Simulation summary

2H-BaMnO3 [P6_3/mmc] ((0001)-layered antiferromagnetic order) was studied in GGA-PBE, where its total magnetic moment per atom equals 0.00 μ_B/atom. Within HSE06@PBE, Al3 In2 N1 P4 [Cm] ((010) in-plane biaxial strain of +2%, no out-of-plane cell relaxation) is found to have a calculated band-gap energy of 1.10 eV. Within GGA-PBE, La1 Li1 O6 Ti2 [I-42m] (4.5 GPa) is found to have an atomic volume of 11.2 Å^3/atom. Within PBE+D3(BJ), ε-GaSe is found to have a unit cell dimension a of 3.773 Å, a c-axis length of 15.85 Å, a calculated density of 5.056 g cm⁻³, a mean nearest-neighbour distance of 2.460 Å and a minimum pair distance r_min around Ga sites of 2.443 Å. Experimentally, it has a = 3.755, c = 15.946 Å (ε (2H)). Experimentally, GaSe (hexagonal, P63/mmc) has a density of 5.03 g/cm³.